Computed values

hybrid DFT (HSE06) predicts that YMoIBr5 (space group F222) has a theoretical minimum direct band gap of 3.32 eV.

hybrid DFT (HSE06) predicts that LaMoO4Br (space group P-1) has a theoretical minimum direct band gap of 3.55 eV.

hybrid DFT (HSE06) predicts that Cu2BeSiTe4 (space group I-4) has a theoretical minimum direct band gap of 1.67 eV.

hybrid DFT (HSE06) gives Nb2VO4 (space group P-3m1) a theoretical minimum direct band gap of 0.81 eV.

DFT (r2SCAN) gives LuRuO4 (space group P2/c) a theoretical minimum direct band gap of 1.19 eV.

r2SCAN+U predicts that Mn2Fe3VO8 (space group C2/m) has a theoretical minimum direct band gap of 0.63 eV.

HSE06+D3 predicts that Na2LaBiTe4 (space group P2/m) has a theoretical minimum direct band gap of 2.12 eV and a mass density of 5.98 g/cc.

hybrid DFT (HSE06) gives SbAs3Se6 (space group P1) a theoretical minimum direct band gap of 2.08 eV.

hybrid DFT (HSE06) gives Bi2HgTiO6 (space group R3) a theoretical minimum direct band gap of 3.45 eV, a mass density of 8.69 g/cc and a decomposition energy ΔEd (compound minus competing phases) of 70 meV per atom.

HSEsol predicts that BaZnOTe (space group P21/m) has a theoretical minimum direct band gap of 2.97 eV, a mass density of 5.40 g/cc and a decomposition energy ΔEd (compound minus competing phases) of 47 meV per atom.

hybrid DFT (HSE06) predicts that Bi2O2S (bismuth oxysulfide) (space group P-3m1) has a theoretical minimum direct band gap of 2.84 eV.

hybrid DFT (HSE06) predicts that quartz-type BAsO4 (space group P3121) has a theoretical minimum direct band gap of 6.75 eV, a mass density of 3.95 g/cc and a decomposition energy ΔEd (compound minus competing phases) of 41 meV per atom. Measurements on it find a density of 4.004 g/cm³ (high-pressure trigonal, quartz type, calculated from X-ray cell).

hybrid DFT (HSE06) predicts that RbMn3CrO8 (space group P-3m1) has a theoretical minimum direct band gap of 2.93 eV.

r2SCAN+rVV10 predicts that Ba2SbAs (space group P212121) has a theoretical minimum direct band gap of 0.98 eV.

hybrid DFT (HSE06) predicts that Co2IO6 (space group P312) has a theoretical minimum direct band gap of 3.25 eV.

r2SCAN+U predicts that LiMnGa2O5 (space group C2/m) has a theoretical minimum direct band gap of 2.14 eV.